First-principles data

HSE06, with a core hole and no reference gives triclinic FeSb2O(CO2)F11 (space group P1, No. 1) (element: O) a mean EB(O 1s) from core-hole HSE06 of 528.50 eV.